According to DFT (PBEsol), TiNi5 in F-43m, cubic has a maximum phonon frequency at Γ (simulation cell) of 464.3 cm-1, a Poisson's ratio νH in the Hill approximation of 0.286, a polycrystalline longitudinal elastic wave velocity vl of 6.577 km/s, a transverse sound velocity vt of the polycrystalline aggregate of 3.602 km/s and a θD from the mean sound velocity of 532.6 K.

According to r2SCAN meta-GGA, KTlInTiCl6 in R3, rhombohedral has a maximum phonon frequency at Γ (simulation cell) of 279.5 cm-1, a maximum atom-resolved spin moment of 0.875 μ_B and an E_mix (ref. Tl2InTiCl6 and K2InTiCl6, both R-3) of 0.515 meV atom⁻¹.

At the DFT (PBEsol) level, AgAlSeS in I212121, orthorhombic shows a maximum phonon frequency at Γ (simulation cell) of 420.7 cm-1.

At the DFT (PBEsol) level, Cd2HgC3N6 in C2/m, monoclinic shows a maximum phonon frequency at Γ (simulation cell) of 2016 cm-1.

According to MACE-MPA-0+D3(BJ) (machine-learned potential), LiBa3SrBi3O12 in R-3m, rhombohedral has a maximum phonon frequency at Γ (simulation cell) of 688.0 cm-1.

At the rVV10 level, Pb2Sn2Se3Te in Amm2, orthorhombic shows a maximum phonon frequency at Γ (simulation cell) of 161.9 cm-1.

According to r2SCAN meta-GGA, pyrochlore In2Ir2O7 has a maximum phonon frequency at Γ (simulation cell) of 758.3 cm-1, a Poisson's ratio νH in the Hill approximation of 0.310, a polycrystalline longitudinal elastic wave velocity vl of 5.954 km/s, a transverse sound velocity vt of the polycrystalline aggregate of 3.127 km/s and a θD from the mean sound velocity of 462.5 K.

According to PET-OMAD-S (machine-learned potential), Ag2HgGeTe2S2 in C2, monoclinic has a maximum phonon frequency at Γ (simulation cell) of 327.1 cm-1 and an E_mix (ref. Ag2HgGeTe4 and Ag2HgGeS4, both I-4) of 21.99 meV atom⁻¹.

At the MACE-MPA-0 (machine-learned potential) level, Zr4Ir4Cu4Al3Ga in P-43m, cubic shows a maximum phonon frequency at Γ (simulation cell) of 275.0 cm-1 and an E_mix (ref. ZrIrCuAl and ZrIrCuGa, both F-43m) of -2.107 meV atom⁻¹.

According to HSE06 hybrid DFT, Sr2ZrTaO6 in Fm-3m, cubic has a maximum phonon frequency at Γ (simulation cell) of 827.1 cm-1, a Poisson's ratio νH in the Hill approximation of 0.300, a polycrystalline longitudinal elastic wave velocity vl of 6.676 km/s, a transverse sound velocity vt of the polycrystalline aggregate of 3.568 km/s and a θD from the mean sound velocity of 497.1 K.

At the MACE-MPA-0 (machine-learned potential) level, Te3SeO8 in C2 shows a maximum phonon frequency at Γ (simulation cell) of 744.0 cm-1.

According to DFT (PBEsol), K2NaUCl6 in Fm-3m has a maximum phonon frequency at Γ (simulation cell) of 288.8 cm-1 and a maximum atom-resolved spin moment of 2.613 μ_B.

According to DFT (PBEsol), RbNbI5Cl in P1, triclinic has a maximum phonon frequency at Γ (simulation cell) of 314.1 cm-1 and an E_mix (ref. RbNbCl6 and RbNbI6, both R-3) of 9.927 meV atom⁻¹.

At the MACE-MPA-0 (machine-learned potential) level, Ti5SiO12 in P1 shows a maximum phonon frequency at Γ (simulation cell) of 982.0 cm-1 and an E_mix (ref. SiO2 and TiO2, both C2/c) of 10.95 meV atom⁻¹.

At the PET-MAD-S 1.6 (machine-learned potential) level, Ba4Pt8As3P in C222, orthorhombic shows a maximum phonon frequency at Γ (simulation cell) of 496.2 cm-1 and an E_mix (ref. BaPt2P and BaPt2As, both I41/amd) of -2.220 meV atom⁻¹.

According to MACE-MPA-0 (machine-learned potential), K2PdCdHgCl8 in Cm, monoclinic has a maximum phonon frequency at Γ (simulation cell) of 325.6 cm-1.

According to DFT (PBEsol), rutile SnO2 in P42/mnm, tetragonal has a maximum phonon frequency at Γ (simulation cell) of 733.5 cm-1.

According to rev-vdW-DF2, Rb2SnBr2Cl4 in I4/mmm has a maximum phonon frequency at Γ (simulation cell) of 273.1 cm-1 and an E_mix (ref. Rb2SnBr6 and Rb2SnCl6, both Fm-3m) of 4.135 meV atom⁻¹.

According to PET-OMAD-S (machine-learned potential), Ca3Mg5C16 in Fmmm has a maximum phonon frequency at Γ (simulation cell) of 1936 cm-1.

According to PET-OMat-S (machine-learned potential), K2MoOF5 in I4mm, tetragonal has a maximum phonon frequency at Γ (simulation cell) of 851.6 cm-1.

According to MACE-MPA-0 (machine-learned potential), CrMn5 in Amm2, orthorhombic has a maximum phonon frequency at Γ (simulation cell) of 194.1 cm-1.

At the PET-MAD-S 1.6 (machine-learned potential) level, Sc2Zn3Ge in Fmmm shows a maximum phonon frequency at Γ (simulation cell) of 255.5 cm-1.

At the DFT (PBEsol) level, Ga2AlAs3 in I-4m2, tetragonal shows a maximum phonon frequency at Γ (simulation cell) of 372.7 cm-1.

According to DFT (PBEsol), Li3PSO3 in Cm has a maximum phonon frequency at Γ (simulation cell) of 987.3 cm-1.